Computed values

reaction Co(iPr-amd)2* → Co(CH3CH(CH2)NC(CH3)NCH(CH3)CH3)(iPr-amd)* + H* on Co/Si-terminated CoSi(100), iPr-amd: N,N'-diisopropylacetamidinate / rev-vdW-DF2 (remark: the barrier may be too low, as DFT didn't follow the whole path) / dTS(C-H), breaking bond 1.65 angstrom / absolute value of the transition-state imaginary frequency, frozen slab 482 cm⁻¹ / q_Bader(ads) at the TS -1.58 e / ΔZPE‡ (forward) -0.12 eV
CH3C(CH3)N(a) → CH3C(CH2)N(a) + H(a) on the Mo(321) facet / rev-vdW-DF2 / dTS(C-H), breaking bond 1.44 angstrom / absolute value of the transition-state imaginary frequency, frozen slab 877 cm⁻¹ / q_Bader(ads) at the TS -1.29 e / ΔZPE‡ (forward) -0.14 eV
dissociation of adsorbed cyclo[C(CH2CH3)CH2CH2CH2CH] into cyclo[C(CH2CH3)CH2CH2CHCH]* and H* on Rh(211) / rev-vdW-DF2 / dTS(C-H), breaking bond 1.48 angstrom / absolute value of the transition-state imaginary frequency, frozen slab 826 cm⁻¹ / q_Bader(ads) at the TS -0.02 e / ΔZPE‡ (forward) -0.13 eV
reaction Co(EtCp)2* → Co(cyclo[C(CHCH3)CHCHCHCH])(EtCp)* + H* on Al/Co-terminated CoAl(110) precovered with 1.9 CH3CH(CH2)CH3 per nm², cell cross-section 1.6 nm^2 / rev-vdW-DF2 (remark: the program warned about an electronic state) / dTS(C-H), breaking bond 1.55 angstrom / absolute value of the transition-state imaginary frequency, frozen slab 972 cm⁻¹ / q_Bader(ads) at the TS -0.45 e / ΔZPE‡ (forward) -0.15 eV
reaction Ni(iPr-amd)2* → Ni(CH3CH(CH3)NC(CH2)NCH(CH3)CH3)(iPr-amd)* + H* on Ni/Si-terminated NiSi(111) precovered with 2.6 Si per nm², 1.54 nm² cell, iPr-amd: N,N'-diisopropylacetamidinate / rev-vdW-DF2 / dTS(C-H), breaking bond 1.73 angstrom / absolute value of the transition-state imaginary frequency, frozen slab 415 cm⁻¹ / q_Bader(ads) at the TS -1.04 e / ΔZPE‡ (forward) -0.17 eV
reaction Me-amd* → CH3NC(CH3)NCH2* + H* on Ru(10-15), Me-amd: N,N'-dimethylacetamidinate / rev-vdW-DF2 / dTS(C-H), breaking bond 1.54 angstrom / absolute value of the transition-state imaginary frequency, frozen slab 991 cm⁻¹ / q_Bader(ads) at the TS -0.44 e / ΔZPE‡ (forward) -0.18 eV
reaction Ti(N(CH3)2)3(Cp)* → Ti(cyclo[CCHCHCHCH])(N(CH3)2)3* + H* on Si-terminated C49-TiSi2(021) (axes a < c < b) / rev-vdW-DF2 / dTS(C-H), breaking bond 1.43 angstrom / absolute value of the transition-state imaginary frequency, frozen slab 827 cm⁻¹ / q_Bader(ads) at the TS -1.26 e / ΔZPE‡ (forward) -0.18 eV
C2H5(a) → C2H4(a) + H(a) on the Ir(211) facet / rev-vdW-DF2 / dTS(C-H), breaking bond 1.48 angstrom / absolute value of the transition-state imaginary frequency, frozen slab 807 cm⁻¹ / q_Bader(ads) at the TS -0.02 e / ΔZPE‡ (forward) -0.09 eV
H atom transfer from adsorbed CH3CH(CH3)NCHC to the Si-terminated NiSi2(111) surface, leaving CH3C(CH3)NCHC* / rev-vdW-DF2 / dTS(C-H), breaking bond 1.78 angstrom / absolute value of the transition-state imaginary frequency, frozen slab 628 cm⁻¹ / q_Bader(ads) at the TS -1.82 e / ΔZPE‡ (forward) -0.19 eV
*Rh(C2H5)Cl2 → *Rh(C2H4)Cl2 + *H on the Al/Rh-terminated RhAl(110) facet / rev-vdW-DF2 / dTS(C-H), breaking bond 1.69 angstrom / absolute value of the transition-state imaginary frequency, frozen slab 640 cm⁻¹ / q_Bader(ads) at the TS -1.47 e / ΔZPE‡ (forward) -0.21 eV
the reaction Ir(Me-amd)(CO)2* → Ir(CH3NC(CH3)NCH2)(CO)2* + H* on Al/Ir-terminated IrAl(110), Me-amd: N,N'-dimethylacetamidinate / rev-vdW-DF2 / dTS(C-H), breaking bond 1.79 angstrom / absolute value of the transition-state imaginary frequency, frozen slab 627 cm⁻¹ / q_Bader(ads) at the TS -0.64 e / ΔZPE‡ (forward) -0.20 eV
reaction CH2C* → CHC* + H* on Si-terminated ZrSi2(021) (axes c < a < b) / rev-vdW-DF2 / dTS(C-H), breaking bond 1.62 angstrom / absolute value of the transition-state imaginary frequency, frozen slab 983 cm⁻¹ / q_Bader(ads) at the TS -2.33 e / ΔZPE‡ (forward) -0.15 eV
reaction Ni(tmeda)* + O* → Ni(CH3N(CH3)CH2CHN(CH3)CH3)* + OH* on Ni(111), tmeda: tetramethylethylenediamine / rev-vdW-DF2 / dTS(C-H), breaking bond 1.60 angstrom / d(H–O) at the transition state for the incipient bond 1.16 angstrom / absolute value of the transition-state imaginary frequency, frozen slab 1119 cm⁻¹ / q_Bader(ads) at the TS -0.27 e / ΔZPE‡ (forward) -0.20 eV
the reaction CH2NH2* → CHNH2* + H* on Ni-terminated δ-Ni2Si(100) (axes b < a < c) / rev-vdW-DF2 / dTS(C-H), breaking bond 1.75 angstrom / absolute value of the transition-state imaginary frequency, frozen slab 584 cm⁻¹ / q_Bader(ads) at the TS -0.12 e / ΔZPE‡ (forward) -0.16 eV
reaction Mo((CH3)3CN)* → Mo(CH3C(CH2)(CH3)N)* + H* on Si-terminated tetragonal MoSi2(112) / rev-vdW-DF2 (remark: the barrier may be too low, as DFT didn't follow the whole path) / dTS(C-H), breaking bond 1.78 angstrom / absolute value of the transition-state imaginary frequency, frozen slab 641 cm⁻¹ / q_Bader(ads) at the TS -0.78 e / ΔZPE‡ (forward) -0.17 eV
the reaction CH4* → CH3* + H* on Co(0001) / rev-vdW-DF2 / dTS(C-H), breaking bond 1.57 angstrom / absolute value of the transition-state imaginary frequency, frozen slab 927 cm⁻¹ / q_Bader(ads) at the TS -0.21 e / ΔZPE‡ (forward) -0.14 eV
HCN* ⟶ CN* + H* at the Si-terminated (011) facet of PtSi (lattice constants b < a < c) / rev-vdW-DF2 (remark: the saddle is mainly another motion than the bond's breaking) / dTS(C-H), breaking bond 1.10 angstrom / absolute value of the transition-state imaginary frequency, frozen slab 170 cm⁻¹ / q_Bader(ads) at the TS -0.36 e / ΔZPE‡ (forward) -0.09 eV
*CH3CNCH3 → *CH3NCCH2 + *H on the Al/Ni-terminated NiAl(110) facet / rev-vdW-DF2 / dTS(C-H), breaking bond 1.46 angstrom / absolute value of the transition-state imaginary frequency, frozen slab 881 cm⁻¹ / q_Bader(ads) at the TS -1.44 e / ΔZPE‡ (forward) -0.14 eV
the reaction CH3NHCH2* → CH3NHCH* + H* on W(110) / rev-vdW-DF2 / dTS(C-H), breaking bond 1.61 angstrom / absolute value of the transition-state imaginary frequency, frozen slab 935 cm⁻¹ / q_Bader(ads) at the TS -0.71 e / ΔZPE‡ (forward) -0.17 eV
the reaction CH3C(CH3)OH* → CH3C(CH2)OH* + H* on Cu(111) / rev-vdW-DF2 / dTS(C-H), breaking bond 1.56 angstrom / absolute value of the transition-state imaginary frequency, frozen slab 858 cm⁻¹ / q_Bader(ads) at the TS 0.13 e / ΔZPE‡ (forward) -0.19 eV
the reaction C2H5* → CH3CH* + H* on N-terminated ε-TaN(10-11) / rev-vdW-DF2 / dTS(C-H), breaking bond 1.51 angstrom / absolute value of the transition-state imaginary frequency, frozen slab 1060 cm⁻¹ / q_Bader(ads) at the TS -0.80 e / ΔZPE‡ (forward) -0.15 eV
H atom transfer from adsorbed CH3NCH2 to the Al-terminated RuAl(100) surface, leaving CH3NCH* / rev-vdW-DF2 / dTS(C-H), breaking bond 1.63 angstrom / absolute value of the transition-state imaginary frequency, frozen slab 713 cm⁻¹ / q_Bader(ads) at the TS -1.60 e / ΔZPE‡ (forward) -0.15 eV